First-principles data

G0W0@r2SCAN gives Y2MoO6 (space group Ccce) (start: r²SCAN, carriers: holes) a hole mass by G0W0, in the lightest direction of 1.19 mₑ, an assured density-of-states mass of the holes by G0W0 of 4.61 mₑ, a complexity factor of the holes by G0W0 of 9.9 and an assured complexity factor of the holes by G0W0 of 4.5. r²SCAN predicts that RaNd2BeO5 (space group I4/mcm) has a bulk modulus of 145 GPa. r²SCAN predicts that a (1 0 -1)-oriented surface of Ca6SiBi2 (space group P21/c) has a surface energy of 0.5 J/m². r²SCAN gives ZrSnO4 (space group P2/c) a lattice thermal conductivity along a at 300 K by the Boltzmann equation in r2SCAN of 14.30 W/(m K), a lattice thermal conductivity along b at 300 K by the Boltzmann equation in r2SCAN of 10.29 W/(m K), a lattice thermal conductivity along c at 300 K by the Boltzmann equation in r2SCAN of 13.80 W/(m K), a free path beyond which half of the heat is carried at 300 K by the Boltzmann equation in r2SCAN of 50.3 nm, a mean lattice thermal conductivity with one isotope of each element at 300 K by the Boltzmann equation in r2SCAN of 13.00 W/(m K) and a share of the heat-carrying phonons' scattering that is by four-phonon collisions at 300 K by the Boltzmann equation in r2SCAN of 2.7 %. r²SCAN gives a (10-10)-oriented surface of Rh3Sn2Bi (space group P-62m) a surface energy of 1.2 J/m². r²SCAN gives a (1 0 0)-oriented surface of SrLa2O4 (space group I-42d) a surface energy of 0.9 J/m². r²SCAN gives a (0 1 3)-oriented surface of Sc7Ti4N12 (space group P-1) a surface energy of 1.3 J/m². r2SCAN+rVV10 predicts that Ta2Re4B3 (space group Ima2) has a volume of 12 Å³ per atom. derived from AMSET without the carriers' screening of phonons (r2SCAN's bands fitted to HSE06's, with spin-orbit coupling), and from the phonons' Boltzmann equation (r2SCAN+rVV10) gives Pb2HfSe4 (space group Pbam) (temperature: 300) a peak figure of merit with electrons at 900 K for the lattice scaled from 300 K of 1.24. r²SCAN gives Hf4GaC2 (space group Cmcm) a formation energy of -0.8 eV per atom. r²SCAN predicts that Lu2PdSi3 (space group C2221) has a net magnetic moment of 0.0 μB per atom. r2SCAN+rVV10 gives a (1 0 1)-oriented surface of Pb2SnGeTe4 (space group Cm) a surface energy of 0.4 J/m². G0W0@r2SCAN, with spin-orbit coupling where it matters, at 300 K predicts that NaBC5 (space group P-6m2) has a density-of-states mass of the electrons by G0W0 of 0.44 mₑ. Measurements on GeS (Pnma) find a refractive index of 3.267 (at 589 nm). an independent-particle absorption spectrum (r2SCAN+D4, shifted to HSE06's gap) gives GeS (space group Cmcm) (gap: HSE06, wavelength: 589, thickness: 500) a calculated height of the onset of absorption above the band gap of 0.16 eV, a refractive index at 589 nm of 2.41 and a birefringence at 589 nm of 0.621. r²SCAN predicts that Lu2GeO5 (space group C2/c) has a bulk modulus of 88 GPa. r²SCAN gives Pd3Au2Cd (space group C2/m) a plasma energy in r2SCAN of 5.52 eV, a resistivity at 300 K of a square wire 8 nm wide in r2SCAN of 11.5 μΩ cm, a phonon-limited resistivity at 77 K by Ziman's formula in r2SCAN of 0.66 μΩ cm, a Drude lifetime of the electrons at 300 K of 47.3 fs, a rise of the phonon-limited resistivity with temperature at 300 K in r2SCAN of 0.348 % per K and a ratio of the highest to the lowest resistivity by direction in r2SCAN of 1.38. HSE predicts that Al6TeO12 (space group P-1) has a calculated least direct gap of 4.40 eV, a calculated band gap with spin-orbit coupling of 4.40 eV, a density of 4.57 g/cm³ and an energy above competing phases of 67 meV/atom. a learned potential, quasi-harmonic to first order, on a structure that the potential relaxed and DFT didn't gives YGaO3 (space group P63cm) a mean linear thermal expansion at 300 K by a learned potential of 7.6 10⁻⁶/K, a mean linear thermal expansion from 300 to 1000 K by a learned potential of 8.9 10⁻⁶/K, a mean Grüneisen parameter at 300 K by a learned potential of 1.49, a thermal pressure coefficient at 300 K by a learned potential of 3.90 MPa/K, a thermal expansion along a at 300 K by a learned potential of 11.9 10⁻⁶/K and a thermal expansion along b at 300 K by a learned potential of 11.9 10⁻⁶/K. r²SCAN predicts that a (10-11)-oriented surface of ErHg2 (space group P6/mmm) has a surface energy of 0.8 J/m². G0W0@r2SCAN gives Be2B2O5 (space group P21) (start: r²SCAN) a least direct gap by G0W0 from r2SCAN of 12.01 eV and an excess of the least direct gap over the band gap by G0W0 from r2SCAN of 0.42 eV. r2SCAN+rVV10 predicts that YGe3 (space group Cmcm) has a formation energy of -0.5 eV per atom. r2SCAN, from the optical spectrum gives Sc6SiS5 (space group C2/m) a plasma energy of the free electrons of 4.63 eV. GGA-PBEsol predicts that Na3LaTa4O12 (space group Im-3) has a net magnetic moment of 0.0 μB per atom. r²SCAN predicts that quartz-type AlAsO4 has a highest vibration at Γ, without the longitudinal shift of 1028 cm⁻¹, a strongest Raman line between 120 and 400 cm⁻¹ of 224 cm⁻¹, a scattering efficiency of the strongest Raman line between 120 and 400 cm⁻¹ of 27.4 10⁻⁹ per cm and steradian, a share of the strongest Raman line between 120 and 400 cm⁻¹ in the spectrum's area of 11 % and a scattering efficiency of all the Raman lines between 120 and 400 cm⁻¹, longitudinal ones aside of 78.8 10⁻⁹ per cm and steradian.